Computed values

Bi₃ScS₆ [R3̄, no. 148], Fe replacing Sc (Fe_Sc)
functional: the study of a defect (r²SCAN, against HSE06's band edges)
defect formation energy at mid-gap under the most favorable growth conditions: 0.42 eV

CdBeTe₂ [Pna2₁, no. 33], Au replacing Cd (Au_Cd)
functional: the study of a defect (r²SCAN+rVV10, against HSE06's band edges, with one trapped carrier's self-interaction removed)
defect formation energy at mid-gap under the most favorable growth conditions: 0.00 eV

ZnBe₂Se₃ [Cc, no. 9], Li replacing Be (Li_Be)
functional: the study of a defect (r²SCAN, against HSE06's band edges)
defect formation energy at mid-gap under the most favorable growth conditions: -0.24 eV

Bi3SbTe6 [P21/m], interstitial Se
functional: the study of a defect (r²SCAN+rVV10, against HSE06's band edges)
defect formation energy at mid-gap under the most favorable growth conditions: 0.99 eV
energy to form the interstitial from its elemental reservoir at a mid-gap Fermi level: 0.61 eV

ordered Sb₂Se₁.₅S₁.₅ [Pmc2₁, no. 26], Cr replacing Sb (Cr_Sb)
functional: the study of a defect (r²SCAN+rVV10, against HSE06's band edges)
defect formation energy at mid-gap under the most favorable growth conditions: 1.13 eV

Cd2SnSiP4 [I-4], Ag on Cd's site
functional: the study of a defect (r²SCAN, against HSE06's band edges)
defect formation energy at mid-gap under the most favorable growth conditions: 0.47 eV

ordered Cd₀.₅Zn₀.₅Te [I4̄2d, no. 122], Bi replacing Te (Bi_Te)
functional: the study of a defect (r²SCAN+rVV10, against HSE06's band edges, with one trapped carrier's self-interaction removed)
defect formation energy at mid-gap under the most favorable growth conditions: 0.85 eV

ordered Sb₂Se₀.₇₅S₂.₂₅ [P1̄, no. 2], C interstitial defect (Cᵢ)
functional: the study of a defect (r²SCAN+rVV10, against HSE06's band edges)
defect formation energy at mid-gap under the most favorable growth conditions: 3.04 eV
energy to form the interstitial from its elemental reservoir at a mid-gap Fermi level: 3.04 eV

MgZnSn₂As₄ [I4̄, no. 82], Cu interstitial defect (Cuᵢ)
functional: the study of a defect (r²SCAN+rVV10, against HSE06's band edges)
defect formation energy at mid-gap under the most favorable growth conditions: 0.95 eV
energy to form the interstitial from its elemental reservoir at a mid-gap Fermi level: 0.95 eV

CsDy5S8 [C2/m], Dy on Cs's site
functional: the study of a defect (r²SCAN+rVV10, against HSE06's band edges, with one trapped carrier's self-interaction removed)
defect formation energy at mid-gap under the most favorable growth conditions: 0.35 eV

orthorhombic Y2Mo3O12 [Pbcn], Ca on Y's site
functional: the study of a defect (r²SCAN, against HSE06's band edges, with one trapped carrier's self-interaction removed)
defect formation energy at mid-gap under the most favorable growth conditions: 1.35 eV

Bi12SnO20 [I23], interstitial Mg
functional: the study of a defect (r²SCAN, against HSE06's band edges, with one trapped carrier's self-interaction removed)
defect formation energy at mid-gap under the most favorable growth conditions: 1.35 eV
energy to form the interstitial from its elemental reservoir at a mid-gap Fermi level: -2.46 eV

PtSi64 [R-3m], interstitial Co
functional: the study of a defect (r²SCAN, against HSE06's band edges)
defect formation energy at mid-gap under the most favorable growth conditions: 2.41 eV
energy to form the interstitial from its elemental reservoir at a mid-gap Fermi level: 1.17 eV

Mg2C [Fm-3m], interstitial Au
functional: the study of a defect (r²SCAN, against HSE06's band edges)
defect formation energy at mid-gap under the most favorable growth conditions: 5.43 eV
energy to form the interstitial from its elemental reservoir at a mid-gap Fermi level: 3.70 eV

Sc₂Se₂S [C2/m, no. 12], Cu interstitial defect (Cuᵢ)
functional: the study of a defect (r²SCAN, against HSE06's band edges)
defect formation energy at mid-gap under the most favorable growth conditions: 0.05 eV
energy to form the interstitial from its elemental reservoir at a mid-gap Fermi level: 0.05 eV

Zr₅Ti₇O₂₄ [Pc, no. 7], Co interstitial defect (Coᵢ)
functional: the study of a defect (r²SCAN, against HSE06's band edges)
defect formation energy at mid-gap under the most favorable growth conditions: -0.35 eV
energy to form the interstitial from its elemental reservoir at a mid-gap Fermi level: -0.35 eV